DFT results

ordered Zr0.75Ti0.25S2 (R-3m) by CAM-B3LYP (remark: doubtful: it includes the strain energy of another functional's geometry) → ΔE_mix vs. Fd-3m TiS2 and Fd-3m ZrS2 10.69 meV atom⁻¹